First-principles data

crystal  space group  case  theory  remark  result  measured
Sn5SSe2Te2  Imm2  -  PBEsol  -  volume per atom 27.7 Å³ per atom  -
zinc blende CuCl  F-43m, no. 216  initial structure: zinc blende  RPBE  -  calculated Eg^dir 0.547 eV  band gap = 3.4 eV (zincblende)
Al2SeS  P-6m2  -  PBE+D3(BJ)  -  volume per atom 23.0 Å³ per atom  -
GdPd2Ga  Pnma  -  PBE+U  -  magnetization M 1.81 μB per atom  -
tetragonal LaAgTi2O6  P4/mmm, no. 123  -  r2SCAN  doubtful  reciprocal of the direction-averaged inverse hole effective mass 1.506 m0  -
rhombohedral GeSb2Se2Te2  R-3m, no. 166  pressurized to 3 GPa  PBE  -  D(E) averaged from about 0.2 eV below to about 0.2 eV above EF 0.455 states/eV per atom  -
Ru  -  pressurized to 4 GPa  LDA  -  D(E) averaged from about 0.2 eV below to about 0.2 eV above EF 0.751 states/eV per atom; average Fermi velocity 7.137 10⁵ m/s  -
orthorhombic InAlN2  Pna21, no. 33  -  PBE  -  volume per atom 13.1 Å³ per atom  -
rhombohedral RbBiSe2  R-3m, no. 166  -  SCAN  -  effective mass of electrons 0.19 m0  -
orthorhombic ZnSiN2  Pna21, no. 33  -  LDA  -  calculated Eg^dir 3.701 eV  -
orthorhombic Al4NP2As  Amm2, no. 38  pressurized to 8 GPa  GFN1-xTB (tight binding)  -  volume per atom 17.5 Å³ per atom  -
BC2N  P2221  -0.8% biaxial strain in the (010) plane  PBE  -  volume per atom 5.8 Å³ per atom  -